{"compound": "single-layer GaSe covered by an antiparallel SnS2 monolayer in the AbbA BaC arrangement", "system": "registry given bottom first, anions in caps, strained to a shared lattice constant a", "method": "r²SCAN+rVV10", "remark": "not checked against measurements", "E_VBM − E_vac (top-side vacuum, k at 0.24 of Γ→K) [eV]": -6.122, "VBM weight on layer 1 from the bottom [%]": 93, "VBM weight on layer 2 from the bottom [%]": 7, "M-valley conduction band edge E_c relative to the vacuum level on the upper side [eV]": -5.274, "fraction of the CBM probability density in layer 1 from the bottom [%]": 2, "fraction of the CBM probability density in layer 2 from the bottom [%]": 98}
{"compound": "monolayer H-MoSTe (Te–Mo–S, Te side down) stacked on monolayer WSe2 in the AbA CbC configuration", "system": "registry given bottom first, anions in caps, strained to a shared lattice constant a", "method": "DFT (LDA)", "remark": "not checked against measurements", "VBM energy with the top-side vacuum level set to zero [eV]": -6.185, "conduction band minimum relative to the top vacuum level [eV]": -5.152}